DFT results

With r2SCAN+rVV10, we obtain for monoclinic Mo$_2$SeTe$_3$ [Cm] a unit-cell edge length a of 28.64 Å, a b of 3.480 Å, a unit cell dimension c of 6.026 Å, a density of 7.388 g/cm^3, an average nearest-neighbor distance of 2.627 Å and an angle between the a and c axes of the conventional cell of 101.9 degrees.
Calculations on PbFe2HfO6 [Pmn21] with HSE (remark: not the ground state) yield a magnetic moment per atom of 1.0 μB per atom.
Calculations on the rhombohedral MgZnSSe (11$\bar{2}$0) surface [R3m] (slab thickness = 6.0 Å) with vdW-DF-cx yield an ionization potential (IP) of 5.9 eV.
With DFT-LDA, we obtain for a free-standing 2D crystal of GeTe a conduction band minimum below the vacuum level of 3.8 eV.
With HISS, we obtain for triclinic MnAuO$_3$ [P$\bar{1}$] (remark: not the ground state) a calculated largest gap near E$_F$ of 3.038 eV, a calculated energy gap between occupied and unoccupied states of 3.038 eV and a maximum atom-resolved spin moment of 3.478 μB.
With GGA-PBEsol, we obtain for Sn substituting for In in Cu3In [P63/mmc] (1 in 6) a substitutional energy of -0.1 eV.
Calculations on a thin film exposing the (001) face of TiPtAu (~8 Å thick, indexed on the ordered crystal's axes, outermost Au replaced by Cu) with DFT-LDA yield an E$_{vac}$ − E$_F$ of 5.0 eV.
Calculations on substitutional Al on the In site (AlIn) (next to 1 N) in orthorhombic In$_4$NPAs$_2$ [Pmm2] (1 in every 16 substituted) with PET-OMat-S (machine-learned potential) yield a substitutional energy of -1.0 eV.
Calculations on rhombohedral NiMoF$_6$ [R$\bar{3}$] with AM05 yield a maximum atom-resolved spin moment of 1.496 μB.
Calculations on monoclinic FePdSb$_4$ [P2$_1$/c] with optB88-vdW (remark: doubtful: it includes the strain energy of another functional's geometry) yield an E$_{form}$ of 0.0 eV atom⁻¹.
Calculations on ε-FeSi [P213] with CAM-B3LYP yield a calculated largest gap near E$_F$ of 4.364 eV and a calculated energy gap between occupied and unoccupied states of 4.364 eV. As measured, it has a band gap of 0.06 eV (ε, B20).
With r²SCAN, we obtain for Cd substituting for Ag (4-fold site) in Ag6GeSO8 [I41/amd] (1 in 12) a calculated largest gap near E$_F$ of 0.503 eV and a calculated energy gap between occupied and unoccupied states of 0.000 eV.
Calculations on triclinic HgZnCdSSe$_2$ [P1] with HSE yield a Hill-averaged shear modulus G$_H$ of 20.67 GPa, a VRH Young's modulus of 55.31 GPa, an energy relative to the composition-weighted average of HgZn$_2$SSe$_2$ and HgCd$_2$SSe$_2$ in their Cm forms of 0.439 meV/atom, a Hill-averaged Poisson ratio of 0.338, a polycrystalline longitudinal sound velocity of 3.728 km/s and a S-wave velocity of the polycrystalline material of 1.844 km/s.
With PET-MAD-S 1.6 (machine-learned potential), we obtain for monoclinic V$_3$WRh$_8$ [C2/m] a S-wave velocity of the polycrystalline material of 2.697 km/s and a Debye temperature (elastic) of 375.2 K.
Calculations on Cd substituting for B in zinc-blende BP [F-43m] (1 in 27) with r2SCAN+rVV10 (remark: doubtful) yield a net spin magnetic moment per cell of 0.407 μB and a maximum atom-resolved spin moment of 0.024 μB.
With GGA-PBEsol, we obtain for SrAu3Ga4 [P4/mmm] a unit-cell edge length a of 4.350 Å, a unit cell dimension c of 8.580 Å, a density of 9.791 g/cm^3, an average nearest-neighbor distance of 2.709 Å and a mean interatomic distance between gold and its 5 nearest neighbouring atoms of 2.634 Å.
Calculations on the tetragonal TiTa$_8$ (100) surface [I4/mmm] (slab thickness = 9.8 Å) with HSE yield an E$_{vac}$ − E$_F$ of 3.7 eV.
With r2SCAN+rVV10, we obtain for tetragonal Ti$_8$Ni$_2$CuAg [I4/mmm] an electronic DOS in a window of about ±0.4 eV centered on the Fermi energy of 0.685 states/eV per atom and an energy relative to the composition-weighted average of Ti$_4$NiCu and Ti$_4$NiAg in their P4/mmm forms of 12.89 meV/atom.
Calculations on monoclinic Mg$_8$In$_3$ [C2/m] with TM yield a calculated band gap E$_g$ of 0.0 eV.
Calculations on the orthorhombic AgAsS (001) surface [Pnma] (slab thickness = 5.9 Å) with HISS (remark: doubtful: the k-mesh, or the interpolation on it, may be too coarse) yield an E$_{vac}$ − E$_F$ of 4.6 eV.
Calculations on orthorhombic YLu$_2$TaO$_7$ [Cmcm] with HSE yield a calculated largest gap near E$_F$ of 5.098 eV and a calculated energy gap between occupied and unoccupied states of 5.098 eV.
With BEEF-vdW, we obtain for LuH2Br [R-3m] a cell volume per atom of 16 Å³ per atom.
Calculations on hexagonal MgAg$_3$ [P6$_3$/mmc] with HSE (remark: doubtful: it includes the strain energy of another functional's geometry) yield an E$_{form}$ of -0.1 eV atom⁻¹.
Calculations on a thin film exposing the (10$\bar{1}$1) face of SrZn$_2$ (thickness: approx. 14 Å) with HISS yield a calculated band gap E$_g$ of 0.0 eV.
Calculations on a neutral Fe-on-Nb antisite in Nb2Fe [I4/mmm] (27-atom cell) with GGA-PBEsol yield an electronic DOS in a window of about ±0.4 eV centered on the Fermi energy of 0.894 states/eV per atom, an electron spin polarization in an energy window around E$_F$ of 23.60 %, a net spin magnetic moment per cell of 10.14 μB and a maximum atom-resolved spin moment of 2.586 μB.
Calculations on substitutional Al on the Zn site (AlZn) (site 1 of 3) in tetragonal RhPd$_4$Zn$_5$ [P4/mmm] (1 in every 20 substituted) with r²SCAN yield a unit-cell edge length a of 3.055 Å, a unit cell dimension c of 14.77 Å, a doped-site bond distance d$_{avg}$, averaged over the 8 nearest neighbours of 2.598 Å and a volume change per atom of 0.108 %.
Calculations on the (001) surface of VCr3 [Cmcm] (8.1 Å film) with DFT-LDA yield an E$_{vac}$ − E$_F$ of 4.8 eV.
Calculations on a neutral W-site vacancy (VW) in tetragonal Ti$_5$WRu$_4$ [P4/mmm] (40-atom supercell, referenced to the pure elements) with HSE (remark: doubtful: it includes the strain energy of another functional's geometry) yield a formation enthalpy of 2.1 eV.
Calculations on a neutral Al antisite on the Ni site (AlNi) in tetragonal Rh$_3$NiAl$_4$ [P4/mmm] (periodic cell with 32 atoms) with HSE yield an electronic DOS in a window of about ±0.4 eV centered on the Fermi energy of 0.219 states/eV per atom.
With PBEsol+DMFT, we obtain for substitutional Co on the Pd site (CoPd) (site 1 of 4) in keithconnite (Pd$_{20}$Te$_7$) (1 in every 20 substituted) a maximum dynamically screened moment of a d shell in the paramagnetic state of 1.831 μB and a largest unscreened (instantaneous) d-shell local moment of 1.949 μB.
With OFR2, we obtain for a neutral Ta antisite on the Co site (TaCo) in cubic TiTaFeCo [F$\bar{4}$3m] (periodic cell with 32 atoms) (remark: doubtful) a net spin magnetic moment per cell of 11.45 μB.
With DFT-LDA, we obtain for the hexagonal HfAuAl (11$\bar{2}$0) surface [P6$_3$/mmc] (slab thickness = 8.9 Å) (remark: doubtful: it includes the strain energy of another functional's geometry) a surface energy of 2.2 J/m^2.